Compound	Symmetry	Theory	Ratio of absorption cross-section to particle volume for a small sphere suspended in water at wavelengths of 400 to 700 nm [μm²/μm³]	Ratio of absorption cross-section to particle volume for a small sphere suspended in water at wavelengths of 700 to 1350 nm [μm²/μm³]
orthorhombic AlTi₂Ge₃	Amm2	r2SCAN	9.6	4.4
hexagonal Ni2In	P63/mmc	r2SCAN	23	6.3
MgVRuIr	F-43m	r2SCAN	6.6	1.6
tetragonal Zn₄Au₂Sc	P4₂/mnm	r2SCAN	14	4.5
tetragonal PtVHf₂	P4/mmm	r2SCAN	14	5.7
orthorhombic Ag₂PdBa	Cmcm	r2SCAN	24	7.7
DyNi4Si	Cmmm	r2SCAN	22	4.2
NbTeSe	P3m1	r²SCAN+rVV10	16	7.1